DFT results

SnSi₃O₈ [P4̄m2] by rigid-ion Morse (force field) → highest phonon frequency at q = 0 for the cell used in the calculation 1081 cm-1
Pt₂FeZr₅(100) surface [Pbam], 7.2 Å film by PBEsol → work function 3.25 eV
Zn₇Ti₃Sc₃ [R3m] by r²SCAN (remark: doubtful) → ΔE_f -0.24 eV per atom
AlBaBO₃F₂ [P6₃/m], neutral Al_Ba center, 48-atom cell, from the pure elements by HSE06 → energy of formation 5.87 eV